## wurtzite (B4) ZnO with a bare (10-10) surface, Al atom (in C4H10AlO; bonded to O and C, and to 2 O of the surface) of the adsorbed product of the step AlMe2(OiPr) → AlMe(OiPr)* + Me*, adsorbate coverage of 0.75 per nm²
r2SCAN ΔSCF on r2SCAN+rVV10 geometries results
remark: its lab check passed, but had no case like this; its calibration, in a metal, may not carry over; the product may have lower forms
core-level Al 2p3/2 binding energy (from the vacuum level of the adsorbate-free surface, calibrated to one measured line): 78.92 eV

## β-Si3N4(0001) surface terminated with 6.0 OH and 6.0 NH per nm², band of the N-H stretch of hydrogen-bonded NH bonded to two Si (2 modes per cell) at the reacting site before the step O-H* + HfCl4 → O-HfCl3* + HCl, cell area 1.5 nm²
r2SCAN+rVV10 results
mean length of the stretching bonds: 1.021 Å
Cartesian force constant between the bond's two atoms (along the bond): 38.4 eV/Å²
hydrogen-bond length from H to O: 2.20 Å

## low-density a-InGaZnO4 model with ρ = 5.24 g·cm⁻³, Ga atom (neighbours O at 1.80, 1.80, 1.81 and 1.97 Å; nearest metal In at 3.00 Å; 2.84 Å from the defect) at an O vacancy (charge +2; the missing O was bonded to 1 In and 2 Ga; nearest metals Ga at 2.0 Å, In at 2.6 Å, Zn at 2.8 Å, Ga at 2.8 Å and Ga at 3.2 Å)
r2SCAN ΔSCF results
remark: not checked against measurements; a learned potential made the glass; includes a lasting rearrangement of the glass; without the cell's charged background, about 0.2 eV higher per unit of positive charge
core-level Ga 2p binding-energy shift (relative to its element's mean in the defect-free film): -0.35 eV

## aq. reaction producing Si(OH)3(CH2OH) + SiH3(OH) from H2O + Si(OH)2(CH2OH)(OSiH3), 1 molar in pure water, molecules treated as undissociated, explicit solvent omitted
r2SCAN-D4/SMD//B3LYP-D4 results
remark: checked against only a few measurements
Gibbs energy of reaction at 25 °C: 5.3 kJ/mol

## aqueous cleavage of the Ga-N bond of [Ga(OH)3-NH2]⁻ (a cluster model of GaN in an alkali) by F⁻, 3 additional explicit water molecules, 1 M etchant, pathway in which the metal first binds the incoming group
PBE0-D3(BJ)/SMD//B3LYP-D4 results
remark: this method missed its lab check; continuum solvation is poor at so high a charge; the metal has fewer neighbors than in many solids, so may react far more easily than its film; the metal may hold too few waters; ωB97M-V's barriers on metals are below measured ones
Gibbs energy barrier at 25 °C (largest rise from the reactants or any minimum reached first): 52.6 kJ/mol
log10 of the Eyring rate per bond in s⁻¹ (25 °C, 1 mol/L of etchant): 3.6

## C_O with added H near the a-Al2O3/a-InGa3Zn2O8 interface, depth in a-InGa3Zn2O8 = 1.8 Å, relative to interface 1
HSE06 hybrid DFT results
remark: one site in one model; shallow levels aren't counted; the passivant doesn't stay bonded at the defect; includes a wider rearrangement of the stack
stable charge across the gap of amorphous InGa3Zn2O8: 7 e

## monoclinic HfO2 [P21/c], S on O's site next to a vacancy of O, on the O site with 3 Hf neighbours at a mean 2.08 Å and the O site with 3 Hf neighbours at a mean 2.08 Å, net spin 0 μB at charge +2 and 1 μB at charge +1, in a metastable form at charge +1
HISS results
remark: it has rearranged away from the named sites; the host also self-traps holes; such values missed their lab check
emission width at 0 K (hole capture at charge +1): 0.51 eV

## hydrolytic cleavage of Si(OSiH3)2(OH)-CH3 (model cluster for low-k SiOCH) at its Si–C bond with the aid of NH3 in aqueous medium, 3 additional explicit water molecules, 1 M etchant, associative mechanism
ωB97M-V/C-PCM//B3LYP-D4 results
remark: this method missed its lab check; the change with temperature is unreliable
log10 of the Eyring rate per bond in s⁻¹ (80 °C, 1 mol/L of etchant): -13.7

## gas-phase protolysis TiCpCl3 + HCl → TiCl4 + CpH
CCSD(T)//ωB97X-D3(BJ) results
remark: the same calculation in ωB97M-V missed its lab check on transition metals' reaction enthalpies
reaction enthalpy at 298 K: 38.9 kJ/mol

## barium and tantalum co-doped tetragonal-phase ZrO2 (P42/nmc), at 6.25% and 12.5% of cation sites, respectively, cell and ions relaxed to zero stress, single Zr26Ta4Ba2O64 SQS cell
r2SCAN+rVV10 results
remark: the tetragonal cell is distorted, and is tetragonal only on average
mean Born effective charge of Ta: 6.39 e
mean Born effective charge of Zr: 5.44 e
mean Born effective charge of Ba: 2.84 e
mean Born effective charge of O: -2.70 e

## hexagonal BN, V_B-N_B complex, at the measured lattice, charge 0, spin 1/2, about Cs symmetry, nucleus: N with 2 B at 1.39 Å, with the most spin
HSE06 hybrid DFT results
isotropic ¹⁴N hyperfine coupling a: 107 MHz
axial ¹⁴N hyperfine coupling b (A∥ = a + 2b): 25.0 MHz
quadrupole coupling eQVzz/h of ¹⁴N: 1.30 MHz
field-gradient asymmetry η: 0.47
net spin on the atom (in its Voronoi cell): 0.507 electrons
net s spin on the atom (in its PAW sphere): 0.043 electrons

## the reaction Ir(MeCp)(cod)* → Ir(cyclo[CCH2CH2CHCHCH2CH2CH])(MeCp)* + H* on Ir(111) precovered with 7.4 O per nm², 1.61 nm² cell, cod: 1,5-cyclooctadiene
r2SCAN+rVV10//rev-vdW-DF2 results
remark: the same calculation in rev-vdW-DF2 missed its lab check on clean surfaces' barriers; includes a transfer of charge that depends on the cell, and is probably overstated
activation barrier from the adsorbed reactant: 1.09 eV

## SiFI2/MoSi2(110) (tetragonal phase, Mo/Si-terminated)
RPBE//rev-vdW-DF2 results
remark: the same calculation in rev-vdW-DF2 missed its lab check
formation energy (against HF(g), SiH4(g), HI(g) and H2(g)): -3.70 eV

## phosphorus impurity at the asymmetric Σ9 CSL boundary on (111)/(-1-15), tilted about [1-10], in fcc Cu, Cu substitutional site, 2.2 Å off the boundary plane, 1 solute/1.00 nm²
r2SCAN meta-GGA results
remark: this method missed its lab check
segregation energy from a substitutional site in bulk Cu (negative if bound): -0.34 eV

## a free-standing (10-11) film of 6 cation layers cut from hexagonal (P-3m1) La2O3, indexed on a 3.9 × 3.9 × 6.1 Å cell, 2×1 cell, with 3 H2O taken up on each face per 55 Å² cell
LDA on r2SCAN+rVV10 geometries results
remark: the same calculation in r2SCAN+rVV10 missed its lab check
surface energy (mean of both faces, relative to the crystal and free H2O at 0 K): -0.5 J/m²
energy change from the bare film (per H2O taken up, negative if favorable): -2.023 eV

## (111)-oriented germanium in which every top surface atom carries one F atom, etch step (*Ge)2GeF2 + H(g) → (*Ge)GeHF2 + *Ge• (H• breaking the Ge-Ge back bond; once the site has reacted with 1 F2), 1.25 nm² surface cell
r2SCAN+rVV10 results
remark: an adsorbed atom starts beneath the surface
change in the cell's outward dipole (with the products adsorbed, from the surface before the step): 0.09 e Å

## Pbcn-phase HfO2 with Eu substituting 6.25% of the cations, compensated by O vacancies at 1.56% of O sites, cell and ions relaxed to zero stress, single Hf30Eu2O63 SQS cell
HSE06 on r2SCAN+rVV10 geometries results
remark: not checked against measurements; 4f levels left out
theoretical band gap (counting any defect levels): 5.0 eV

## alpha-quartz SiO2, Ga_Si-Ga_Si complex, charge -1, spin 1/2, about C1 symmetry, nucleus: O with 1 Si at 1.59 Å and 1 Ga at 1.78 Å, 2.84 Å from the atom with the most spin
r2SCAN on HSE06 geometries results
remark: in a test radical the isotropic part was over 25% off the all-electron value
isotropic ¹⁷O hyperfine coupling a: -6.87 MHz
axial ¹⁷O hyperfine coupling b (A∥ = a + 2b): -6.17 MHz

## reaction Ni(EtCp)2* → Ni(cyclo[C(CHCH3)CHCHCHCH])(EtCp)* + H* on Ni/Si-terminated NiSi(111) precovered with 5.2 Cl per nm², surface cell area 1.54 nm²
harmonic transition-state theory on optB88-vdW//rev-vdW-DF2 results
remark: the same calculation in rev-vdW-DF2 missed its lab check on clean surfaces' barriers; the layer rearranges into a higher form than its reference, and a lower one may exist; the search may have missed a lower arrangement of the layer; may be too fast, as any rise to the separated fragments isn't counted
log10 of the forward rate constant in s⁻¹ (200 °C): 5.9
log10 of the forward rate constant in s⁻¹ (300 °C): 7.2
log10 of the forward rate constant in s⁻¹ (400 °C): 8.1

## AlN(10-10), with one NH2 on each top Al and one H on each top N, Cl atom (in Cl3Si; bonded to Si; Cl-Si 2.09 Å; one of 2 alike) of the adsorbed product of the step N-H* + SiCl4 → N-SiCl3* + HCl, coverage 1.08 per nm²
HSE06 ΔSCF on r2SCAN+rVV10 geometries results
remark: its lab check passed, but had no case like this; the product may have lower forms
core-level Cl 2p3/2 binding energy (from the vacuum level of the adsorbate-free surface, calibrated to one measured line): 203.11 eV

## gaseous Co(CO)2(NO)(NMe3), name: dicarbonyl(nitrosyl)(trimethylamine)cobalt
r2SCAN-D4//ωB97X-D3(BJ) results
remark: not checked against measurements
vertical ionization energy: 7.43 eV
adiabatic ionization energy: 7.23 eV
adiabatic electron affinity (the anion is in loosely held pieces): 0.83 eV
anion vertical detachment energy (the anion is in loosely held pieces): 1.90 eV

## SiBr3CH3 adsorbed on Si-terminated HfSi(210) (axes b < c < a)
r2SCAN+rVV10//rev-vdW-DF2 results
remark: the same calculation in rev-vdW-DF2 missed its lab check
adsorption energy (negative if bound): -0.92 eV
formation energy (against CH4(g), SiH4(g), HBr(g) and H2(g)): -3.27 eV

## MeOH adsorbed on bare rutile GeO2(110), molecular adsorption, coverage 0.93 nm⁻²
ωB97M-V//r2SCAN+rVV10 results
remark: depends on the slab's thickness
adsorption energy (negative if bound): -1.74 eV

## Ta [#229], Be_i center
PBEsol on r2SCAN geometries results
remark: not checked against measurements
solution energy (against bulk Be): 2.70 eV

## bare Ru(0001), band of the skeletal bend at C bonded to O, Ru and W (mixed with the skeletal bend at C bonded to O and W; skeletal bend at W bonded to four C and four Ru; the higher in wavenumber of 2 such; one mode per cell) at the reacting site after the step W(CO)5* → W(CO)4* + CO* (earlier: W(CO)6 dissociates at its bond to CO), 1.0 nm² cell
rev-vdW-DF2 results
remark: not checked against measurements; the product may have lower forms
infrared intensity (per cell, field normal to the surface): 0.1 km/mol

## perovskite-phase BaTiO3 with 1 magnesium and 2 niobium co-substituted for titanium in every 8 formula units, most stable configuration found, fully relaxed cell, monoclinic Cm, pseudocubic a ≤ b ≤ c, monodomain, constant strain, T = 0 K
DFT-LDA results
remark: the same calculation in r2SCAN+rVV10 missed its lab check; the cell is polar, so this may be a frozen ferroelectric's response
permittivity between fields of ±1 MV/cm (along c): 82.2
polarization induced by 1 MV/cm (along c, in the stiffer sense): 6.21 μC/cm²
energy density stored at 1 MV/cm (along c, in the stiffer sense): 2.88 J/cm³
polarization induced by 1 MV/cm (along c, in the softer sense): 8.17 μC/cm²
energy density stored at 1 MV/cm (along c, in the softer sense): 4.02 J/cm³

## 4H-SiC [#186], F_i-Mg_Si complex, 4H polytype, charge 0, spin 1/2, on the quasi-cubic site of Si, about Cs symmetry, nucleus: F with 1 C at 1.44 Å and 1 Mg at 1.79 Å, part of the defect, 2.38 Å from the atom with the most spin
DD-PBE0 on HSE06 geometries results
isotropic ¹⁹F hyperfine coupling a: 172 MHz
axial ¹⁹F hyperfine coupling b (A∥ = a + 2b): 28.1 MHz
net spin on the atom (in its Voronoi cell): 0.022 electrons

## O vacancy close to the o-HfO2(100)/a-SiO2 heterointerface, 5.7 Å from interface 2 on the orthorhombic HfO2 side, site coordinated by 3 Hf
HISS results
remark: one site in one model; a nearby site is lower; a lower state of another sort isn't counted; the same calculation in HSE06 missed its lab check
transition level above valence band of orthorhombic HfO2 (+2/+1): 4.29 eV

## reaction Pt(CH2CHCH2)2* → Pt(CH2CHCH2)* + CH2CHCH2* on Si-terminated PtSi(011) (axes b < a < c) precovered with 5.7 Cl per nm², surface cell area 1.58 nm²
harmonic transition-state theory on rev-vdW-DF2 results
remark: this method missed its lab check on clean surfaces' barriers; the saddle is mainly another motion than the bond's breaking; may be too fast, as any rise to the separated fragments isn't counted
log10 of the forward rate constant in s⁻¹ (200 °C): 8.9
log10 of the forward rate constant in s⁻¹ (300 °C): 9.7
log10 of the forward rate constant in s⁻¹ (400 °C): 10.2
log10 of the reaction probability per collision from the gas (300 °C, if the layer doesn't block it): -4.0

## Si2N2O [#36], B_Si-Al_Si complex, charge 0, spin 1, about C1 symmetry, nucleus: Si with 1 O at 1.62 Å and 3 N at 1.70 to 1.77 Å, 1.77 Å from the atom with the most spin
DD-PBE0 on HSE06 geometries results
remark: the isotropic part lacks core polarization
isotropic ²⁹Si hyperfine coupling a: 15.3 MHz
axial ²⁹Si hyperfine coupling b (A∥ = a + 2b): 0.11 MHz

## amorphous oxide of Ga and Zn in the atomic ratio 2:1, O atom (bonded to 2 Ga and 1 Zn; 1.66 Å from the defect) at interstitial H (charge -1; as a hydroxyl; nearest metals Ga at 2.4 Å, Ga at 2.4 Å, Ga at 2.7 Å, Zn at 2.8 Å and Ga at 3.1 Å)
r2SCAN meta-GGA results
remark: not checked against measurements; a learned potential made the glass; metals trap two of the electrons; includes a lasting rearrangement of the glass; without the cell's charged background, about 0.2 eV higher per unit of positive charge; with the core hole its sign may differ
initial-state O 1s binding-energy shift (relative to its element's mean in the defect-free film): 0.45 eV
initial-state O 1s binding-energy shift (relative to the same atom without the defect): 0.70 eV

## diamond cubic Si [Fd-3m], Pt on Si's site next to interstitial O, in its lowest form at each charge
HSE06 hybrid DFT results
transition level above valence band (+1/0): 0.09 eV
pressure coefficient of the transition level's height above the valence band (+1/0): -8 meV/GPa
pressure coefficient of the transition level's depth below the conduction band (+1/0): -10 meV/GPa